Calculations on MnFeSi2 (space group P2_1) with Meep, on r2SCAN yield a photomask dense-line image contrast of 97.7 % and a mask ΔBF between two pitches of 6.0 nm.
With Meep, on r2SCAN+rVV10, we obtain for LiTlIn2 (space group Fm-3m) a photomask dense-line image contrast of 96.3 % and a mask ΔBF between two pitches of 21.7 nm.